DFT results

formula	symmetry	case	method	remark	total magnetic moment per atom [Bohr magnetons per atom]	measured
Cu2MoCl6	R-3	-1.5% biaxial strain in the (0001) plane	DFT-LDA	-	0.22	-
MnTiF6 (manganese(II) hexafluorotitanate)	Fm-3m	-0.5% biaxial strain in the (111) plane	DD-r2SCANH	-	0.62	-
ReAgF6	R-3	-	DFT-LDA	-	0.25	-
Sr3TiFe2O9	P4/mmm	-0.8% uniaxial strain along [110]	HSE06 hybrid DFT	-	0.53	-
RhMnNi2Se8	C2/m	at 1 GPa	rVV10	not the ground state	0.21	-
RhNi4	I4/mmm	-	r2SCAN meta-GGA	-	0.79	-
NiGa2S4 (nickel gallium sulfide)	C2/m	-1.5% biaxial strain in the (001) plane	r2SCAN+D3(BJ)	-	0.00	-
Cs2MoF6	P-3m1	-	TPSS	-	0.22	-
KSmO2	R-3m	-	r2SCAN meta-GGA	-	1.25	-
FeB (iron monoboride)	Cmcm	+1.5% uniaxial strain along [010]	DFT-LDA	-	0.55	unstrained FeB (FeB type, Pnma): saturation moment per atom 0.56 μB (bulk magnetic measurements)
NdNi4Cu	Cmmm	on the lattice of NdNi4Si	DFT (PBEsol)	-	0.41	-
orthorhombic MnCoSi	Pnma	-	DFT (PBEsol)	-	1.08	-
CoAgAl6	R3m	-	r2SCAN meta-GGA	-	0.20	-
MgMnW2O8	P2	spins up-up-down	PBEsol+U	-	0.14	-
KFeF6	R-3	-	WC	-	0.38	-
Co2NiIn2	R3m	-	DFT-LDA	-	0.54	-
CaMnO2	P4/mmm	-	optB88-vdW	not the ground state	0.86	-
FeBr4	I-42m	-	OFR2	-	0.80	-
VCo2Ga	Pm-3m	-	r2SCAN meta-GGA	-	0.50	VCo2Ga (Fm-3m): saturation moment per atom 0.487 μB (at 4.2 or 5 K)
NaSr2Fe2N3	Cc	-	DFT (PBEsol)	-	0.00	-
FeRh4AuGa2	P4/mmm	+3% biaxial strain in the (001) plane, other dimensions held	DFT (PBEsol)	-	0.56	-
FeGe2 (iron digermanide)	P4/mmm	spins alternating (100) planes	MS0	-	0.00	-
VIr4Fe3	I4/mmm	-	r2SCAN meta-GGA	not the ground state; doubtful	1.29	-
CsMnFeO6	P-31c	-	MS0	not the ground state	0.44	-